When F2 adsorbed on H-terminated Si(111), with one H on each top Si atom (coverage 0.87 per nm², reacted: split into 2 × F (on Si), 1 F-F bond opened) is calculated with r²SCAN+rVV10 (remark: some Bader basins are ill defined), the Σq_Bader over the original adsorbate atoms is -1.76 e.

We ran r²SCAN+rVV10 on the HBr/α-Al2O3(0001) adsorption system, bare surface (coverage 0.73 per nm², reacted: split into Br (on Al) and H (on O), 1 Br-H bond opened) and found that its Σq_Bader over the original adsorbate atoms is -0.21 e and its adsorbate-induced shift of the vacuum level is 0.65 eV.

When O3/TiN(111) (Ti-terminated, clean) (coverage 1.08 per nm², reacted: split into 3 × O (on Ti), 2 O-O bonds opened) is calculated with r²SCAN+rVV10 (remark: may include a change of the slab's magnetic state; the slab's magnetism is unchecked; the slab's magnetism is probably much exaggerated), the Σq_Bader over the original adsorbate atoms is -3.76 e, the ΔΦ_ads is 0.10 eV and the adsorbate spin magnetic moment from Hirshfeld partitioning (absolute value) is 0.03 Bohr magnetons.